Simulation summary

## Cl₁₀Ge₄H₆Sn₄ (P1̄)
vdW-DF-C09 results
remark: doubtful: it includes the strain energy of another functional's geometry
ΔE_f: -0.50 eV atom⁻¹

## MoTaW₄ (C2/m)
PET-MAD-S 1.6 (machine-learned potential) results
ΔE_f: -0.04 eV atom⁻¹

## FeO₃Si (Pmma)
SOGGA results
remark: doubtful: it includes the strain energy of another functional's geometry
ΔE_f: -1.89 eV atom⁻¹
measured: FeO3Si (phase not stated): formation enthalpy = -273.5 kcal/mol, or -2.372 eV/atom (291 K)

## Ag₄In₃ (I4/mmm)
PBEsol results
ΔE_f: -0.03 eV atom⁻¹

## Pd₄Si₃Sr₂Zn (P4̄m2)
OFR2 results
ΔE_f: -0.71 eV atom⁻¹

## CuMgSe₂ (P6̄m2)
PET-MAD-S 1.6 (machine-learned potential) results
ΔE_f: -0.70 eV atom⁻¹

## Ga₄Mn₃ (Immm)
MACE-MPA-0 (machine-learned potential) results
ΔE_f: -0.06 eV atom⁻¹

## F₄Gd₃S₂ (I4/mmm)
HSE06 results
remark: doubtful: it includes the strain energy of another functional's geometry
ΔE_f: -3.30 eV atom⁻¹